Simulation summary

According to r2SCAN on HSE06 geometries, a complex of O-site F and Hf-site La in orthorhombic hafnium dioxide (HfO$_{2}$) (space group #29) (charge -1, spin 1/2, on the O site with 3 Hf at a mean 2.10 Å, about C1 symmetry, nucleus: Hf with 7 O at 2.06 to 2.22 Å, 3.36 Å from the atom with the most spin) (remark: this charge is never the stable one; the electron may be partly the host's own) has a net spin on the atom (in its Voronoi cell) of 0.020 electrons.
At the HSE level, Si-site Rh in 4H-silicon carbide (4H polytype, charge 0, spin 1/2, on the hexagonal site of Si, about Cs symmetry, nucleus: Rh with 4 C at 1.98 to 2.06 Å, part of the defect and with the most spin) shows a net spin on the atom (in its Voronoi cell) of 0.421 electrons, a net p spin on the atom (in its PAW sphere) of 0.045 electrons and a net d spin on the atom (in its PAW sphere) of 0.321 electrons.